Calculated properties

When tetragonal Ba5Si3F (space group #140) is calculated with r²SCAN, the nearest neighbours (Si–Si) is 2.39 Å, the nearest neighbours (Ba–F) is 2.65 Å and the nearest neighbours (Ba–Si) is 3.44 Å.

We ran r²SCAN on orthorhombic La4ZnGaN (space group #63) and found that its nearest neighbours (La–N) is 2.57 Å, its nearest neighbours (La–Zn) is 2.95 Å and its nearest neighbours (La–Ga) is 2.99 Å.

When tetragonal Li4Ir2ZnGe (space group #115) is calculated with r²SCAN, the nearest neighbours (Ir–Ge) is 2.52 Å, the nearest neighbours (Li–Ir) is 2.52 Å, the nearest neighbours (Li–Li) is 2.55 Å and the nearest neighbours (Li–Zn) is 2.55 Å.

We ran r²SCAN on PdAu4Zn (space group C2/m) and found that its nearest neighbours (Au–Zn) is 2.80 Å, its nearest neighbours (Au–Au) is 2.81 Å and its nearest neighbours (Pd–Au) is 2.84 Å.

When tetragonal ZrCu4Zn8 (space group #139) is calculated with r²SCAN, the nearest neighbours (Cu–Cu) is 2.43 Å, the nearest neighbours (Cu–Zn) is 2.48 Å and the nearest neighbours (Zr–Zn) is 2.96 Å.

When Hf2VPt (space group P4/mmm) is calculated with r²SCAN, the nearest neighbours (Hf–V) is 2.86 Å and the nearest neighbours (Hf–Pt) is 2.87 Å.

When tetragonal Ta3Cr (space group #123) is calculated with r²SCAN, the nearest neighbours (Ta–Cr) is 2.70 Å and the nearest neighbours (Ta–Ta) is 2.86 Å.

When cubic Ra2YbSbO6 (space group #225) is calculated with r²SCAN, the nearest neighbours (Sb–O) is 2.01 Å, the nearest neighbours (Yb–O) is 2.23 Å and the nearest neighbours (Ra–O) is 3.00 Å.

We ran r²SCAN+rVV10 on Sr2YGaTe5 (space group Cmc21) and found that its nearest neighbours (Ga–Te) is 2.57 Å, its nearest neighbours (Y–Te) is 3.00 Å and its nearest neighbours (Sr–Te) is 3.30 Å.

We ran r²SCAN on orthorhombic FeAsSe (space group #31) and found that its nearest neighbours (Fe–As) is 2.34 Å and its nearest neighbours (Fe–Se) is 2.37 Å.

We ran r²SCAN on tetragonal NiPd5Au4 (space group #123) and found that its nearest neighbours (Ni–Pd) is 2.56 Å and its nearest neighbours (Pd–Au) is 2.83 Å.

We ran r²SCAN on HoPt2 (space group Fd-3m) and found that its nearest neighbours (Pt–Pt) is 2.69 Å and its nearest neighbours (Ho–Pt) is 3.16 Å.

When monoclinic Ga2ZrF6 (space group #12) is calculated with r²SCAN+rVV10, the nearest neighbours (Zr–F) is 2.01 Å and the nearest neighbours (Ga–F) is 2.12 Å.

When monoclinic SnVBr4 (space group #10) is calculated with r²SCAN+U+rVV10, the nearest neighbours (V–Br) is 2.68 Å and the nearest neighbours (Sn–Br) is 2.96 Å.

When monoclinic Na2AlCrO4 (space group #10) is calculated with r²SCAN+U, the nearest neighbours (Al–O) is 1.93 Å, the nearest neighbours (Cr–O) is 2.00 Å and the nearest neighbours (Na–O) is 2.31 Å.

We ran r²SCAN on tetragonal Mg2Pd2CuZn5 (space group #127) and found that its nearest neighbours (Pd–Zn) is 2.50 Å, its nearest neighbours (Mg–Pd) is 2.58 Å and its nearest neighbours (Cu–Zn) is 2.66 Å.